1. α-Al2O3 [R-3c], Zn on Al's site next to interstitial H, in its lowest form at each charge: HSEsol (remark: not checked against measurements) V_rel (q = +2, E_F = VBM) 10.5 Å³, defect relaxation volume in charge state +2 at E_F = E_CBM 26.3 Å³
2. monoclinic ZrO2 [P2_1/c], Sc-Nb pair (Sc_Zr–Nb_Zr), lowest formation energy configuration for each q: HSE (remark: the pair may not be bound; not checked against measurements) V_rel (q = -2, E_F = VBM) 1.0 Å³, defect relaxation volume in charge state -2 at E_F = E_CBM 2.2 Å³
3. w-AlN, Ti-Ge pair (Ti_Al–Ge_Al), lowest formation energy configuration for each q: HSE (remark: not checked against measurements) V_rel (q = +1, E_F = VBM) 5.2 Å³, defect relaxation volume in charge state +1 at E_F = E_CBM 12.2 Å³, sensitivity of the defect formation energy to biaxial tensile strain in the (001) plane, charge state +1, electron chemical potential at the VBM -38 meV/%, lowest slope of formation energy vs. tensile strain among defect orientations, uniaxial stress along [100], charge +1, Fermi level at the valence band maximum -26 meV/%, maximum strain derivative of the defect formation energy over orientations, uniaxial tension along [100], charge state +1, Fermi level at the VBM -8 meV/%
4. rutile GeO2 [P4_2/mnm], interstitial Br atom (Br_i), lowest-energy structure on the migration pathway: GGA-PBEsol (remark: a rival form or path lies close; not checked against measurements) V_rel (q = -1, E_F = VBM) 24.6 Å³, defect relaxation volume in charge state -1 at E_F = E_CBM 16.4 Å³
5. wurtzite GaN [P63mc], Sn on Ga's site next to interstitial H, in its lowest form at each charge: HSE (remark: the pair may not be bound; not checked against measurements) V_rel (q = +2, E_F = VBM) 11.3 Å³, defect relaxation volume in charge state +2 at E_F = E_CBM 23.5 Å³, sensitivity of the defect formation energy to biaxial tensile strain in the (001) plane, charge state +2, electron chemical potential at the VBM -252 meV/%, lowest slope of formation energy vs. tensile strain among defect orientations, uniaxial stress along [100], charge +2, Fermi level at the valence band maximum -116 meV/%, maximum strain derivative of the defect formation energy over orientations, uniaxial tension along [100], charge state +2, Fermi level at the VBM -66 meV/%
6. cubic Y2O3 [Ia-3], Ca on Y's site next to Zr on Y's site, in its lowest form at each charge: DD-r2SCAN (remark: not checked against measurements) V_rel (q = +1, E_F = VBM) -3.9 Å³, defect relaxation volume in charge state +1 at E_F = E_CBM 0.7 Å³
7. rhombohedral LaAlO3 [R-3c], Ni on Al's site, in its lowest form at each charge: HSE (remark: rough, as the host's stress is far from linear; not checked against measurements) V_rel (q = +1, E_F = VBM) -0.8 Å³, defect relaxation volume in charge state +1 at E_F = E_CBM -2.3 Å³, sensitivity of the defect formation energy to biaxial tensile strain in the (001) plane, charge state +1, electron chemical potential at the VBM 7 meV/%, formation energy change per unit tensile strain under [100] uniaxial stress, q = +1, E_F at the valence band maximum 1 meV/%
8. Hf1 O2 [Pca2_1], vacancy-S pair (V_O–S_O), lowest-energy structure on the migration pathway: r²SCAN (remark: a rival form or path lies close; energies and stresses disagree on it; not checked against measurements) defect relaxation volume for q = 0 6.9 Å³